1. α-cristobalite SiO<sub>2</sub>(101) with a single-silanol density of 4.9 nm⁻², band of the rock of CH3 bonded to Si (the 3rd highest in wavenumber of 3 such; one mode per cell) at the reacting site before the step O-SiMe3* + ZnEt2 → O-ZnEt* + SiMe3Et (earlier: SiMe3(NMe2) binds at O-H and loses NMe2 as HNMe2), 1.6 nm² supercell: PBEsol (remark: such values missed their lab check in r2SCAN+rVV10; less sure, as it couples to atoms that were held) wave number (harmonic) 640 cm^-1
2. bare GaAs(110), band of the antisymmetric N-C stretch of CH3 bonded to N (one mode per cell) at the reacting site after the step SiMe3(NMe2) → SiMe3* + NMe2*, 1.4 nm² cell: r2SCAN+rVV10 (remark: the product may have lower forms) wave number (harmonic) 1194 cm^-1, ν̃_harm with H replaced by ²H 1189 cm^-1
3. B4 zinc monoxide, Na<sub>Zn</sub>–Si<sub>Zn</sub> center, charge +1, C1 symmetry, local vibrational mode: the 2nd highest of 4: RPBE at r2SCAN's lattice (remark: its lab check passed, but had no case like this) wave number within the harmonic approximation 821 cm^-1
4. (0001)-oriented β-Si<sub>3</sub>N<sub>4</sub> with 6.0 NH<sub>2</sub> and 6.0 NH surface species per nm², band of the Si-N stretch of NH2 bonded to Si (mixed with the motion of the slab's own bonds; the lower in wavenumber of 2 such; one mode per cell) at the reacting site after the step N-H* + Hf(NEtMe)4 → N-Hf(NEtMe)3* + HNEtMe, 1.5 nm² supercell: r2SCAN+rVV10 (remark: such values missed their lab check in r2SCAN+rVV10; the product may have lower forms; less sure, as it couples to atoms that were held) wave number (harmonic) 812 cm^-1, ν̃_harm with H replaced by ²H 778 cm^-1
5. uncovered (0001) face of ruthenium, band of the symmetric C-H stretch of CH3 bonded to Al (one mode per cell) at the reacting site after the step AlMe2(OiPr) → AlMe(OiPr)* + Me*, 1.0 nm² supercell: r2SCAN+rVV10 (remark: such values missed their lab check in r2SCAN+rVV10; the product may have lower forms) wave number (harmonic) 2996 cm^-1, band position with Morse anharmonic correction 2866 cm^-1, ν̃_harm with H replaced by ²H 2149 cm^-1
6. otherwise H-covered Si(001)-2×1, band of the symmetric Si-B stretch of BH2 bonded to two Si (one mode per cell) at the reacting site after the step B2H6(g) → BH3* + BH3(g) (at the two atoms of one dimer (bare Si and bare Si)), 2.4 nm² cell: r2SCAN+rVV10 (remark: the product may have lower forms) wave number (harmonic) 599 cm^-1
7. o-hafnium(IV) oxide [Pca2<sub>1</sub>], C<sub>O</sub>–Ta<sub>Hf</sub> center, charge -3, at a 4-fold site of O, C1 symmetry, local vibrational mode: the only one, mainly a stretch of Ta-C: RPBE at r2SCAN's lattice (remark: its lab check passed, but had no case like this) wave number within the harmonic approximation 855 cm^-1
8. amorphous InGaZnO4 with 6.9 OH per nm², band of the bend of OH bonded to Ga and In (the highest in wavenumber of 4 such; one mode per cell) at the reacting site before the step O-SiH2(NEt2)* + H2O → O-SiH2(OH)* + HNEt2 (earlier: SiH2(NEt2)2 binds at O-H and loses NEt2 as HNEt2), 1.2 nm² cell: PBEsol (remark: such values missed their lab check in r2SCAN+rVV10; one small patch, and a learned potential made the glass) wave number (harmonic) 1156 cm^-1
9. wurtzite aluminium nitride, Y<sub>Al</sub>–N<sub>i</sub> center, charge +2, C1 symmetry, local vibrational mode: the only one, mainly a stretch of N-N: PBEsol at r2SCAN's lattice wave number within the harmonic approximation 1710 cm^-1
10. 2H-WSe2 [P63/mmc], O on Se's site next to a vacancy of W, 2H polytype, at the measured lattice, charge -1, Cs symmetry, local vibrational mode: the highest of 4: PBEsol (remark: the ground state's spin is unsure) wave number within the harmonic approximation 594 cm^-1
11. hafnon (hafnium(IV) silicate), La<sub>Hf</sub>–H<sub>i</sub> center, charge 0, C1 symmetry, local vibrational mode: the 3rd highest of 4, in a phonon gap: r2SCAN (remark: its lab check passed, but had no case like this) wave number within the harmonic approximation 772 cm^-1, harmonic mode frequency ω (96-site supercell, Brillouin zone sampled at one point) 792 cm^-1, harmonic LVM frequency ω after D-for-H substitution at the defect 754 cm^-1, harmonic LVM frequency with one ¹⁶O located 0.99 Å from the defect H replaced by ¹⁸O 760 cm^-1
12. (10-10) face of GaN whose topmost Ga atoms each carry one NH<sub>2</sub> and whose topmost N atoms each carry one H, band of the rock of NH2 bonded to Ga (the lower in wavenumber of 2 such; one mode per cell) at the reacting site after the step N-H* + HfCl4 → N-HfCl3* + HCl, 1.0 nm² supercell: r2SCAN+rVV10 (remark: the product may have lower forms) wave number (harmonic) 793 cm^-1, ν̃_harm with H replaced by ²H 590 cm^-1
13. hydroxylated α-Al2O3(0001), with 15.3 bridging OH per nm², band of the bend of CH bonded to two C (the 3rd highest in wavenumber of 9 such; 2 modes per cell) at the reacting site after the step O-H* + SiPh(OMe)3 → O-SiPh(OMe)2* + MeOH, 1.4 nm² cell: rev-vdW-DF2 (remark: such values missed their lab check in r2SCAN+rVV10; the product may have lower forms) intensity-weighted band centre (harmonic) 1168 cm^-1
14. 4H-carborundum, Mg<sub>Si</sub>–Ti<sub>Si</sub> center, 4H polytype, charge 0, C1 symmetry, local vibrational mode: the highest of 4, mostly of atoms other than the defect's Mg, in a phonon gap: HSE06 at r2SCAN's lattice (remark: its lab check passed, but had no case like this; the ground state's spin is unsure) wave number within the harmonic approximation 688 cm^-1